DFT results

ScGa2 in P6/mmm
functional: DFT-r2SCAN
energy of formation: -0.62 eV/atom

Cu₂SrCaMg₂Si₂N₆ in C2, no. 5
functional: MACE-MPA-0+D3(BJ) (machine-learned potential)
shear modulus (Hill average): 70.19 GPa
Young's modulus (Hill average): 176.5 GPa
Poisson's ratio (Hill average): 0.257
longitudinal speed of sound in a polycrystal: 7.004 km/s
transverse speed of sound in a polycrystal: 4.004 km/s
elastic Debye temperature: 578.3 K

RhCo3Ag3Cu in P-4m2
functional: BEEF-vdW
remark: doubtful: it includes the strain energy of another functional's geometry
energy of formation: 0.39 eV/atom

NbWMoS₆ (niobium tungsten molybdenum sulfide) in Cm, no. 8
functional: r2SCAN+rVV10
mean distance from the S site to its 3 nearest neighbours: 2.425 Å

famatinite-type Cu₃AsSe₄
functional: AM05
volume: 21.6 Å³/atom

Sc3Zr3MnSb2 in P-62m, at 1 GPa
functional: DFT-PBEsol
density of states within about 0.2 eV of the Fermi level: 1.227 states/eV per atom
spin polarisation near the Fermi level: 7.70 %
largest spin moment on one atom: 0.637 μB

C₁₀H₁₀Br₂O₂ in Cc, no. 9
functional: MVS
remark: doubtful
hole mass (harmonic mean over directions): 4.158 m_e

BiSF in P6₃mc, no. 186
functional: r2SCAN+D3(BJ)
volume: 21.3 Å³/atom

MnFeCo3Pt3 in P4mm
functional: DFT (LDA)
remark: doubtful: it includes the strain energy of another functional's geometry
energy of formation: -0.03 eV/atom

SiMnSe₄ in C2/m, no. 12
functional: rVV10
lowest optical phonon at the zone centre (negative if imaginary): 96.01 cm⁻¹

MgV₅O₁₂ (magnesium vanadium oxide) in C2, no. 5, uniaxially strained by -1% along [100]
functional: HSE12s
largest spin moment on one atom: 2.298 μB
energy relative to the unstrained cell: 0.381 meV/atom
uniaxial stress, positive in tension: -0.917 GPa

MgSn₃O₄ (magnesium tin oxide) in P4mm, no. 99, pressurized to 2 GPa
functional: r2SCAN+D3(BJ)
lattice constant a: 3.804 Å
lattice constant c: 8.961 Å
density: 5.690 g/cm³
mean distance to the nearest neighbour: 2.114 Å
shortest distance from Sn to its first shell of neighbours: 2.186 Å
longest distance from Sn to its first shell of neighbours: 2.247 Å

Kr in Fm-3m, at 2 GPa
functional: r2SCAN+D3(BJ)
calculated band gap: 8.24 eV
measured: Kr (solid) at ambient pressure: band gap = 11.6 eV (ionization to conduction band bottom)

Mn in P6₃/mmc, no. 194, 10 GPa, relaxed from P63/mmc
functional: WC
density of states within about 0.2 eV of the Fermi level: 1.284 states/eV per atom

Cd₂Zn₄Se₃Te₃ in P3m1, no. 156
functional: DFT-PBEsol
shear modulus (Hill average): 20.22 GPa
Young's modulus (Hill average): 53.69 GPa
elastic constant C11: 81.44 GPa
elastic constant C12: 37.25 GPa
elastic constant C13: 34.06 GPa
elastic constant C33: 93.90 GPa

Fe3Co5Pd2 in P3m1
functional: PET-OMat-S (machine-learned potential)
elastic constant C44: 34.62 GPa
Poisson's ratio (Hill average): 0.238
longitudinal speed of sound in a polycrystal: 3.776 km/s
transverse speed of sound in a polycrystal: 2.214 km/s
elastic Debye temperature: 317.9 K

Fe7Ni2 in P-3m1
functional: PBEsol+DMFT
calculated band gap: 0.00 eV

CaPb₂Hf₃O₉ (calcium lead hafnium oxide) in Cmmm, no. 65, pressurized to 4.5 GPa
functional: DFT-HSE06
remark: doubtful: the k-points may have missed a band edge, or a crossing of bands
calculated band gap: 4.28 eV

SnGe3O8 in C2/m
functional: DFT-r2SCAN
volume: 10.0 Å³/atom

CoB₄O₇ in Cmcm, no. 63, (001)-layered antiferromagnetic order
functional: DFT-PBEsol
net moment: 0.00 μB/atom

Zn₂GeO₄ in R3̄, no. 148, uniaxially strained by -1% along [0001]
functional: AM05
calculated smallest direct gap: 2.209 eV
measured: unstrained Zn2GeO4 (R-3): band gap = 4.68 eV

ScFeO3 in P4mm
functional: rev-vdW-DF2
energy of formation: -2.29 eV/atom

Ru-Co-Pd-Ni compound Ru₄Co₂PdNi in Amm2, no. 38, lattice fixed to that of Fe₄Co₂PdNi
functional: DFT-HSE06
density of states within about 0.2 eV of the Fermi level: 0.603 states/eV per atom
spin polarisation near the Fermi level: 18.42 %
largest spin moment on one atom: 2.120 μB

VSn₂TaTe₇Se in Pm, no. 6, pressurized to 8 GPa
functional: vdW-DF2
density of states within about 0.4 eV of the Fermi level: 0.588 states/eV per atom